compound  symmetry  system  theory  calculated lowest direct bandgap [eV]
InB3N4  P-43m, #215  +2% biaxial strain in the (111) plane  DFT-LDA  3.204
AlBiSe3  C2/m, #12  -  SCAN0  2.459
RbLiGa2S4  I-4, #82  +3% biaxial strain in the (100) plane, other dimensions held  DD-RSH-CAM  4.196
Al2In2P3As  P3m1, #156  -  DFT-LDA  1.294
Cs2MgH4  I4/mmm, #139  +2.4% biaxial strain in the (100) plane, other dimensions held  HSE06 hybrid DFT  4.137
Zn7S3Te4  Imm2, #44  -  HSE06 hybrid DFT  1.604
CaBi2SnO6  R3  -0.5% uniaxial strain along [11-20]  GGA-PBEsol  3.117
InGaAl2P2Sb2  P2, #3  +1.2% biaxial strain in the (001) plane  GGA-PBEsol  0.234
AuAlS2  Ibam, #72  -  LDA (VWN)  1.524
Ba2Bi2O2S3  C2/m, #12  -  PBEsol+D3(BJ)  1.642
NaLaHfO4  P4/nmm, #129  -  HSE06 hybrid DFT  5.012
ScAlN2  P-3m1  -  evGW@r2SCAN  2.729
CsPdO6Br  P312, #149  -  DD-RSH-CAM  5.017
CsMgAgTe2  I-4m2  -  LC-ωPBE  7.054
Sn2Ge3S2Se3  R3m, #160  -0.75% uniaxial strain along [0001]  HSEsol  0.400
In2S2Te  Immm  on the lattice of Lu2S2Te  HSE06 hybrid DFT  0.528